Computed values

| compound | space group | system | method | remark | result |
|---|---|---|---|---|---|
| Li<sub>2</sub>BaSiSSe<sub>3</sub> | Cm | - | DFT (PBEsol) | - | θ<sub>D</sub> from the mean sound velocity 260.2 K |
| Nb2MoVS8 | P-6m2 | P substituting for S (site 2 of 4), 1 in 24 | r²SCAN+D3(BJ)-ATM | - | substitution energy 1.83 eV |
| ScNiSn (100) | Pnma | 9.9 Å thick film | DFT (r2SCAN) | - | theoretical VBM–CBM gap 0.00 eV |
| NiWP<sub>2</sub> | P6<sub>3</sub>/mmc | - | hybrid DFT (HSE06) | doubtful: it includes the strain energy of another functional's geometry | E<sub>form</sub> -0.53 eV/atom |
| Ti<sub>8</sub>Ga<sub>4</sub>CN<sub>3</sub> | P-3m1 | - | MS-PBEl | - | density of states N(E) averaged over approximately E<sub>F</sub> ± 0.4 eV 0.403 states/eV per atom |
| PdAl<sub>2</sub> | Fm-3m | Hg<sub>Al</sub> center, 1 out of 32 | DFT (r2SCAN) | doubtful | substitution energy 1.33 eV |
| mullite-type Bi<sub>2</sub>Al<sub>4</sub>O<sub>9</sub> | - | Cr<sub>Al</sub> center (4-fold site), 1 out of 8 | DFT (PBEsol) | - | total spin magnetic moment of the cell 3 μ_B; largest atomic spin magnetic moment 2.255 μ_B |
| rocksalt InAs | Fm-3m | Si<sub>In</sub> center, with 25% silicon | hybrid DFT (HSE06) | - | density of states N(E) averaged over approximately E<sub>F</sub> ± 0.4 eV 0.300 states/eV per atom |